{"compound": "a-SiO2 (4.1 OH/nm²)", "system": "reaction O-[C3H9Si]* + AlEt3 → O-AlEt2* + [C3H9Si]Et (AlEt3 = triethylaluminium) at a full inhibitor layer of (dimethylamino)trimethylsilane (bound by SiMe3(NMe2) + H* → SiC3H9* + C2H7N; 2.8 per nm²), simulation cell cross-section 1.45 nm²", "method": "rev-vdW-DF2//r²SCAN+rVV10", "remark": "not checked against measurements; one patch of a glass that a learned potential made; the slab has a lower form", "saddle-point energy relative to the isolated reactants [eV]": 1.32, "Ea from the adsorbed state [eV]": 1.90, "energy of the adsorbed products relative to the separated reactants [eV]": -1.73, "ΔE, separated reactants → separated products [eV]": -1.27}
{"compound": "clean Ru(0001) surface", "system": "reaction [C7H5O]* + Ru(tmm)(CO)3 → [C7H5O]Ru(tmm)(CO)2* + CO (Ru(tmm)(CO)3 = tricarbonyl(trimethylenemethane)ruthenium) at a full inhibitor layer of benzaldehyde (bound by benzaldehyde → C7H5O* + ½ H2; 2.5 per nm²), simulation cell cross-section 1.57 nm²", "method": "rev-vdW-DF2//r²SCAN+rVV10", "remark": "not checked against measurements; an unconfirmed saddle", "saddle-point energy relative to the isolated reactants [eV]": 1.16, "Ea from the adsorbed state [eV]": 1.78}